First-principles data

| Formula | Functional | Remark | Segregation energy relative to the most stable site in bulk Rh (negative = favourable) [eV] |
|---|---|---|---|
| grain-boundary diffusion of P along the Σ11 (113)[1-10] symmetric tilt boundary of fcc Rh | RPBE | the same calculation in r2SCAN missed its lab check | -0.85 |